formula & space group & case & theory & result \\
\hline
copper chromium disulfide & R3m & (11-20) surface plane, outermost layer CuCrS2, subsurface CuCrS2 & DFT-r2SCAN & Δz of surface Cr (positive away from the slab center) -0.29 Å; Δz of surface Cu (positive away from the slab center) -0.57 Å; Δz of surface S (positive away from the slab center) 0.07 Å \\
Cd3SiO5 & P4/nmm & (101) surface, ending in half a plane of Cd over 2 O & DFT-r2SCAN & Δz of surface Cd (positive away from the slab center) -0.59 Å \\
VMnFeSi & F-43m & (110) surface plane, outermost layer VMnFeSi, subsurface VMnFeSi & DFT-r2SCAN & Δz of surface Mn (positive away from the slab center) -0.05 Å; Δz of surface Fe (positive away from the slab center) -0.09 Å; Δz of surface V (positive away from the slab center) -0.02 Å; Δz of surface Si (positive away from the slab center) 0.04 Å \\
Ba2AgAu4Sb3 & P-4m2 & (001) surface plane, outermost layer half a plane of Au, subsurface Sb & r2SCAN+rVV10 & Δz of surface Au (positive away from the slab center) -0.82 Å \\